Simulation summary

r2SCAN run on monoclinic IrCu2Zn2 (No. 15) finished: quadrupole coupling size (Zn) = 14.3 MHz, highest NQR line (Zn) = 3.82 MHz